Calculated properties

According to r2SCAN+rVV10, Ra₃Lu₄O₉ [No. 148] has a mass per unit volume of 9.64 g/cm³, a decomposition energy (negative if stable) of -47 meV per atom and a cohesive energy of 6.56 eV/atom.
According to r2SCAN+rVV10, the (011) surface of KTl2BSe3 [P21/m] has a surface energy σ of 0.25 J/m2.
At the r2SCAN+rVV10 level, Rb₂Ge₂S₅ [No. 15] shows a G-modulus of 8 GPa and a Young's modulus E of 20 GPa.
According to r2SCAN+rVV10, ordered CdTe₀.₈Se₀.₂ [No. 44] has a net magnetic moment μ of 0.00 Bohr magnetons per atom.
At the r2SCAN+rVV10 level, AgW₂SbO₈ [No. 12] shows a vertical energy gap from the conduction band edge to the next band up of 0.28 eV, a smallest energy separation to the next band among states near the valence band maximum of 0.27 eV, a m_h* along the lightest direction of 0.94 m₀, a maximum eigenvalue of the hole effective-mass tensor of 3.71 m₀, a magnitude of the exchange splitting of the valence band edge of 0.00 eV and an energy separation to the next band at the valence band maximum of 0.34 eV.
According to r2SCAN+rVV10, the (0001) surface plane of CsK₂ [No. 194] has a surface energy σ of 0.13 J/m2.
According to r2SCAN, the (201) surface plane of Pd₆CuZn₂ [No. 136] has a vacuum work function of 4.77 eV.
At the r2SCAN level, Co₄Ir₃ [No. 71] shows a ΔE_f of 0.08 eV/atom.
At the r2SCAN+U level, NaSr₉Fe₅Mo₅O₃₀ [No. 82] shows a calculated electronic band gap of 0.58 eV.
At the r2SCAN level, Mg₂HgSe₃ [No. 9] shows a r2SCAN high-frequency relative permittivity of 5.61.
At the HSE06, as a correction to r2SCAN level, the (111) surface plane of Pr₂PdO₄ [No. 64] (remark: about 0.7 eV more on a face of like energy; 4f levels left out) shows an ionisation energy calculated with HSE06 of 5.41 eV and an EA (HSE06) of 3.97 eV.
According to PBEsol, ZrSi2-type HfSi₂ has a calculated electronic band gap of 0.00 eV. Measurements on it find a band gap of 0 eV (metallic, no gap).
At the r2SCAN level, PdGa₂ [No. 225] shows a compression modulus of 111 GPa.
At the r2SCAN level, Na2Cr2O7 [P-1] shows a ΔE_f of -1.96 eV/atom. In experiments on it, the formation enthalpy is -1978.6 kJ/mol (298 K).
At the r2SCAN level, the (101̄0) surface plane of La₃ZnAlS₇ [No. 173] shows an ionisation energy of 5.60 eV.
At the HSE06+D3 level, Sc15In16ZrS48 [P1] shows a ΔE_f of -1.40 eV/atom.